DFT results

Crystal, Symmetry, Case, Method, Remark, Substitution energy E_sub [eV]
zinc-blende CdS, -, "Gd incorporated on the Cd sublattice (GdCd), sublattice concentration 1/16", GGA-PBEsol, -, -1.97
Mg3Sn2ZnO6, Pm, "Sb substituting for Sn (site 1 of 2), 1 in 4", rVV10, -, 1.30
Mg15Y, "P-6m2, No. 187", "Cd incorporated on the Mg sublattice (CdMg) (site 1 of 5), sublattice concentration 1/45", PET-OMat-S (machine-learned potential), -, -0.26
NbVMo6, "P4/mmm, No. 123", "Ti incorporated on the Mo sublattice (Ti_Mo) (site 2 of 3), sublattice concentration 1/24", GGA-PBEsol, -, -0.27
Sc2Ir5P2, "P4/mmm, No. 123", "Au incorporated on the Ir sublattice (AuIr) (14-fold site), sublattice concentration 1/20", OFR2, doubtful: it includes the strain energy of another functional's geometry, -0.06
NiAl2O4, "I4_1/amd, No. 141", "Be incorporated on the Al sublattice (BeAl), sublattice concentration 1/8", rev-vdW-DF2, doubtful: it includes the strain energy of another functional's geometry, 2.59
Zr6RhAl2, P-62m, "Hg substituting for Al, 1 in 6", GGA-PBEsol, doubtful, 0.52
wurtzite GaAs, -, "S incorporated on the As sublattice (SAs), sublattice concentration 1/24", r²SCAN+SOC, doubtful: it includes the strain energy of another functional's geometry, 0.43
In6P2AsSb3, "Pm, No. 6", "Bi incorporated on the Sb sublattice (BiSb) (site 3 of 3), sublattice concentration 1/6", r²SCAN, -, 0.45
BaMnCO3F2, "P6_3/m, No. 176", "Cl incorporated on the O sublattice (ClO), sublattice concentration 1/18", GGA-PBEsol, -, 4.83
Y3Cu2Ga9, C2/m, "Al substituting for Ga (6-fold site), 1 in 18", DFT-LDA, doubtful: it includes the strain energy of another functional's geometry, -0.05
K2LiGaAs2, "Cmce, No. 64", "Pb incorporated on the Ga sublattice (PbGa), sublattice concentration 1/4", HSE, doubtful: it includes the strain energy of another functional's geometry, 1.61
Al6P3AsSb2, P3m1, "Ge substituting for Al (site 4 of 6), 1 in 18", PET-OMat-S (machine-learned potential), -, 0.81
Mg4Rh7As6, "Im-3m, No. 229", "Zn incorporated on the Mg sublattice (ZnMg), sublattice concentration 1/8", AM05, doubtful: it includes the strain energy of another functional's geometry, 1.13
SnS2, "C2/m, No. 12", "Bi incorporated on the S sublattice (BiS), sublattice concentration 1/24", r²SCAN+rVV10, doubtful: it includes the strain energy of another functional's geometry, 1.57
YRh2Sn, "P4/mmm, No. 123", "Pb incorporated on the Sn sublattice (PbSn), sublattice concentration 1/8", r²SCAN, -, 0.70